Computed values

Compound; Symmetry; Case; Functional; Remark; Result
(-111)-oriented monoclinic ZrO2 with a bare surface; -; "band of the symmetric Hf-O stretch of O bonded to Hf and two Zr (mixed with the skeletal bend at Zr bonded to seven O; one mode per cell) at the reacting site after the step HfCl3* → HfCl2* + Cl* (earlier: HfCl4 dissociates at its bond to Cl), 1.3 nm² cell"; r²SCAN+rVV10; "not checked against measurements; the product may have lower forms"; surface-normal component of the infrared intensity per cell 100 km/mol
α-quartz silica; P3_221, no. 154; oxygen divacancy, net spin 1 μB at charge +1 and 0 μB at charge 0, in a metastable form at charge +1; hybrid DFT (HSE06); one charge is never the lowest (negative U); "(0/+1) level relative to the valence band maximum 1.58 eV; (0/+1) level's depth below the conduction band minimum 6.24 eV"
monoclinic (P21/c) Hf0.5Zr0.5O2 with Na on 6.25% of the cation sites and compensating vacancies on 4.69% of the O sites; -; stress-free, one quasi-random Hf15Zr15Na2O61 cell; hybrid DFT (HSE06); not checked against measurements; "pseudocubic lattice parameter, shortest axis 5.146 Å; intermediate axis length of the pseudocubic unit cell 5.188 Å; length of the longest pseudocubic cell edge 5.321 Å"
zinc-blende gallium arsenide; -; N replacing As adjacent to O replacing As, charge 0, spin 1/2, about Cs symmetry, nucleus: As with 4 Ga at 2.45 to 2.46 Å, 6.28 Å from the atom with the most spin, mean of 2 alike; r²SCAN on HSE06 geometries; this charge is never the stable one; local spin population from Voronoi analysis 0.016 electrons
monolayer PtSSe on monolayer PtSe2, Se-Pt-S from the bottom, in AbC BcA stacking; -; sites lettered from the bottom, anions in capitals, strained to a common lattice; rev-vdW-DF2 with spin-orbit coupling; not checked against measurements; "VBM relative to the vacuum level above (at 0.25 of the way from Γ to K) -6.114 eV; layer-projected weight of the valence band maximum (VBM) on layer 1 from the bottom 64 %; layer-projected weight of the valence band maximum (VBM) on layer 2 from the bottom 36 %; vacuum-aligned CBM at fractional position 0.75 along Γ→K (top-side vacuum reference) -5.365 eV; fraction of the CBM state localized on layer 1 from the bottom 64 %; fraction of the CBM state localized on layer 2 from the bottom 36 %"
4H-SiC(11-20) surface covered with nitrided SiO2; -; "Si atom (bonded to 4 C at 1.88 to 1.91 Å; 4.2 Å from the defect's centre; 5.3 Å into the 4H-SiC from the interface) at interstitial H (charge +1; 1.9 Å into the 4H-SiC from the interface) in a stack"; r²SCAN ΔSCF on HSE06 geometries; "atoms' shifts narrowly missed their lab check; one small model of the interface; the frozen core made Si's shifts 12% too large in test molecules"; ΔEB(Si 2p) relative to the same atom in the defect-free system 0.40 eV
bixbyite indium oxide; Ia-3, no. 206; Mo replacing In adjacent to an O interstitial, charge 0, spin 1/2, on the In site with 6 O at a mean 2.19 Å, about C1 symmetry, nucleus: In with 6 O at 2.13 to 2.31 Å, 3.31 Å from the atom with the most spin; DD-PBE0 on HSE06 geometries; -; "quadrupolar coupling constant CQ of ¹¹⁵In 187 MHz; local spin population from Voronoi analysis 0.009 electrons"
alpha-Al2O3; R-3c; Mn on Al's site, charge 0, spin 2, about C1 symmetry, nucleus: Al with 6 O at 1.85 to 1.97 Å, 2.81 Å from the atom with the most spin; DD-PBE0 on HSE06 geometries; -; local spin population from Voronoi analysis 0.001 electrons